HSE06 on r2SCAN+rVV10 geometries run on a (100) superlattice of anatase TiO2 and SnO2, 2 and 2 cation planes in turn, stress-free (remark: not checked against measurements) finished: energy relative to 0.5 anatase TiO2 + 0.5 rutile SnO2 = 172.2 meV per formula unit